Within SevenNet-l3i5 (machine-learned potential), rhombohedral Zn$_3$CdS$_3$Se (space group No. 160) is found to have a bulk modulus B$_0$ of 61 GPa. anti-ThCr2Si2-type BiEr$_2$O$_2$ was studied in HSEsol, where its net spin moment equals 1.2 Bohr magnetons per atom. Ba3SrCl4Br4 (space group I4mm) was studied in PET-OMAD-S (machine-learned potential), where its V/N equals 33 Å3/atom. Within r²SCAN, NiNaCl3 (space group R-3) is found to have a lowest optical phonon frequency at Γ (imaginary shown as negative) of 108.0 cm^-1. Within r²SCAN, B1 HfN (+1.8% shear strain between [001] and [110]) (remark: without LO-TO splitting) is found to have an ω$_{max}$(Γ) of 494 cm^-1. Within optPBE-vdW, tetragonal CoIr$_5$ (space group No. 123) is found to have a V/N of 14 Å3/atom. InAu2ZnGa (space group P3m1) was studied in r²SCAN, where its electronic DOS in a window of about ±0.2 eV centered on the Fermi energy equals 0.314 states/eV per atom. Within SevenNet-l3i5+D3(BJ) (machine-learned potential), Cs2Li2SnO4 (space group C2/m) is found to have a V/N of 15 Å3/atom. Within RPA@PBEsol, tetragonal Heusler CoRh$_2$Sb (remark: doubtful: it includes the strain energy of another functional's geometry) is found to have a formation energy from the elements of -0.2 eV/atom. Within LDA+SOC, BaPdAgCd (space group R3m) (on the lattice of BaPdAgIn) is found to have an electronic DOS in a window of about ±0.2 eV centered on the Fermi energy of 0.460 states/eV per atom and an average Fermi velocity of 5.779 10⁵ m/s. cubic Al$_2$RuRh (space group No. 225) was studied in BEEF-vdW (remark: without LO-TO splitting), where its ω$_{max}$(Γ) equals 331 cm^-1. Within r²SCAN, Y2Ga3N5 (space group Imm2) is found to have a computed energy band gap of 1.3 eV. monoclinic MgAu$_2$SiSe$_2$Te$_2$ (space group No. 5) (on the lattice of Au2CdSiSe2Te2) was studied in TASK, where its computed E$_g$ (direct) equals 1.715 eV. Zr3ZnAl2 (space group P4/mmm) was studied in r²SCAN, where its V/N equals 19 Å3/atom. cubic SnIrZrLi (space group No. 216) was studied in HSE (remark: doubtful), where its effective mass of electrons equals 5.23 m₀. Within GGA-PBEsol, tetragonal ordered Ba$_{0.5}$Ca$_{0.5}$Eu$_2$ (space group No. 123) is found to have a formation energy from the elements of 0.0 eV/atom.